Calculated properties

Q: What does LDA give for rubidium yttrium ruthenium hydride (RbYRuH6) (F-43m, cubic)?
A: The volume is 11 Å³ per atom.

Task: estimate the HSE06 result for SrHSI (P63mc, hexagonal).
Answer: formation energy -1.4 eV per atom

Q: What does HSE06 give for MoCu6Al (P4/mmm) (on the lattice of MoNi6Al)?
A: The calculated band gap is 0.0 eV.

Q: What does PBEsol+DMFT give for Mg3Sc2Fe intermetallic (P4/mmm, tetragonal)?
A: The largest lasting moment of a d shell in the paramagnet is 0.241 μB, the largest instantaneous moment of a d shell is 1.683 μB and the mass enhancement of the quasiparticles is 1.169.

Q: What does r2SCAN+rVV10 give for vanadium titanium molybdenum telluride (VTiMo2Te8) (Pmm2, orthorhombic) (remark: without LO-TO splitting)?
A: The highest zone-center phonon is 287 cm⁻¹.

Task: estimate the TASK result for Y3Ru2Ni intermetallic (P4/mmm, tetragonal) (biaxially strained by -1% in the (110) plane) (remark: doubtful).
Answer: density of states within about 0.2 eV of the Fermi level 0.378 states/eV per atom

Task: estimate the r2SCAN result for TaTiFe4 intermetallic (F-43m, cubic) (same cell size and shape as HfTiFe4) (remark: doubtful).
Answer: lowest optical phonon at the zone centre (negative if imaginary) 125.2 cm⁻¹

Task: estimate the r2SCAN+D3(BJ)-ATM result for KNbO3 (Amm2) (+3.38% shear strain between [001] and [100]).
Answer: calculated smallest direct gap 3.468 eV

Q: What does PET-OMat-S (machine-learned potential) give for cubic double perovskite Sr2AlTaO6 (-2.4% axial strain in the [001] direction)?
A: The volume is 12 Å³ per atom.

Q: What does optB88-vdW give for WTlOBr4 (C2/m, monoclinic) (+1.6% equibiaxial strain in (100), other strain components zero)?
A: The density of states within about 0.2 eV of the Fermi level is 0.902 states/eV per atom.

Task: estimate the LDA result for K2PbSeSO8 (R3m, rhombohedral).
Answer: hole mass (harmonic mean over directions) 2.614 m_e and highest zone-centre vibration of the computed cell 1113 cm⁻¹

Q: What does PBEsol give for hafnium cobalt nickel silicide (HfCoNiSi3) (R3m, rhombohedral) (external pressure of 4 GPa)?
A: The volume is 14 Å³ per atom.

Task: estimate the PBEsol result for hafnium cobalt silicide (Hf4CoSi) (I422, tetragonal) (same cell size and shape as Ta4CoSi).
Answer: phonon-limited resistivity at 300 K 76 μΩ cm

Task: estimate the PBEsol result for CrIr3 (Pm-3m) (+1.5% biaxial strain in the (110) plane, other dimensions held) (remark: without LO-TO splitting).
Answer: highest zone-center phonon 182 cm⁻¹

Q: What does LDA give for Ti6Ni4InGa intermetallic (I4/mmm, tetragonal) (remark: doubtful: it includes the strain energy of another functional's geometry)?
A: The energy of mixing from Ti3Ni2Ga and Ti3Ni2In in the P4/mmm structure is 10.90 meV/atom.

Q: What does r2SCAN give for SrMgAsO4F (C2/c, monoclinic)?
A: The static dielectric constant is 9.

Q: What does PBEsol give for cadmium iridium fluoride (CdIrF6) (R-3, rhombohedral)?
A: The mean distance to the nearest neighbour is 1.976 Å, the lattice constant c is 14.55 Å and the mean distance from the Cd site to its 6 nearest neighbours is 2.231 Å.

Task: estimate the PET-OMat-S (machine-learned potential) result for Cd7S3SeTe3 (R3m, rhombohedral).
Answer: formation energy -0.5 eV per atom

Q: What does HSEsol give for titanium manganese rhodium germanide (TiMnRhGe) (F-43m, cubic)?
A: The calculated band gap is 1.1 eV.

Task: estimate the r2SCAN result for GeInF5 (C2/c).
Answer: volume 16 Å³ per atom

Task: estimate the WC result for potassium cobalt phosphide (KCo2P2) (I4/mmm, tetragonal).
Answer: density of states within about 0.2 eV of the Fermi level 0.487 states/eV per atom

Q: What does PET-OMAD-S+D3(BJ) (machine-learned potential) give for magnesium zinc selenide (MgZn4Se5) (R3m, rhombohedral)?
A: The shear modulus (Hill average) is 23.46 GPa, the Young's modulus (Hill average) is 62.63 GPa, the elastic constant C11 is 102.0 GPa, the elastic constant C12 is 46.55 GPa, the elastic constant C13 is 39.90 GPa and the elastic constant C33 is 111.6 GPa.

Task: estimate the HSE06 result for lead aluminum zirconium oxide (PbAl2ZrO6) (P-3m1, trigonal).
Answer: calculated band gap 1.8 eV

Q: What does PBEsol give for Li5Cu (P4/mmm) (remark: without LO-TO splitting)?
A: The highest zone-center phonon is 347 cm⁻¹.

Q: What does PBEsol give for potassium actinium lutetium selenide (K2AcLuSe4) (P2/m, monoclinic)?
A: The volume is 30 Å³ per atom.

Task: estimate the HSE06 result for Cu2Al3 intermetallic (P-3m1, trigonal) (same cell size and shape as Ru2Al3).
Answer: calculated band gap 0.0 eV

Task: estimate the PET-OMAD-S (machine-learned potential) result for Ga2SbSe4 (I4/m, tetragonal).
Answer: shear modulus (Hill average) 19.27 GPa, Young's modulus (Hill average) 45.16 GPa, elastic constant C11 51.68 GPa, elastic constant C12 -2.11 GPa, elastic constant C13 8.88 GPa and elastic constant C33 80.77 GPa

Task: estimate the PBEsol result for WPt3 (P63/mmc).
Answer: volume 15 Å³ per atom

Q: What does PBEsol give for indium tin antimonide (InSnSb) (P63mc, hexagonal) (-2.4% axial strain in the [0001] direction) (remark: without LO-TO splitting)?
A: The highest zone-center phonon is 133 cm⁻¹.

Q: What does SCAN give for Ba2AuAl7 intermetallic (P-4m2, tetragonal)?
A: The density of states within about 0.2 eV of the Fermi level is 0.357 states/eV per atom.

Task: estimate the HSE06 result for Cd2InPN4 (Pmn21).
Answer: calculated smallest direct gap 1.473 eV

Q: What does CHGNet 0.3.0 (machine-learned potential) give for niobium silicide (NbSi2) (Cmcm, orthorhombic)?
A: The lowest optical phonon at the zone centre (negative if imaginary) is 78.62 cm⁻¹.